{"formula": "TaNbMn2", "sg": "P4/mmm", "xc": "r²SCAN", "reflectance at 450 nm [%]": 62, "reflectance at 550 nm [%]": 62, "reflectance at 633 nm [%]": 60, "reflectance at 650 nm [%]": 60}
{"formula": "La3Ru3Zn8", "sg": "Immm", "xc": "r²SCAN", "volume per atom [Å³/atom]": 19}
{"formula": "monoclinic HfSbSe₄", "sg": "C2/m", "xc": "r2SCAN+rVV10", "second-order elastic constant C44 [GPa]": 28.8, "second-order elastic constant C55 [GPa]": 21.9, "second-order elastic constant C66 [GPa]": 18.3, "second-order elastic constant C15 [GPa]": -6.8, "second-order elastic constant C25 [GPa]": -11.8, "second-order elastic constant C35 [GPa]": -26.5}
{"formula": "tetragonal YNpGe₂O₈", "sg": "I-4m2", "xc": "r²SCAN", "magnetic moment per atom [Bohr magnetons per atom]": 0.2}